Computed values

GGA-PBEsol gives the (100) surface of LaIrGe3 (I4mm) (8.9 Å film) a density of states within about 0.2 eV of the Fermi level of 0.451 states/eV per atom.

GGA-PBEsol gives CrTaO4 (Cmmm) a density of states within about 0.4 eV of the Fermi level of 0.137 states/eV per atom, a spin polarisation near the Fermi level of 83.00 % and a largest spin moment on one atom of 2.742 μB.

SevenNet-l3i5 (machine-learned potential) gives TaNbCP (P-6m2) a volume of 16.9 Å³/atom.

r²SCAN gives the SrSnP(100) surface (P4/nmm) (d_slab = 10.8 Å) a work function of 3.55 eV.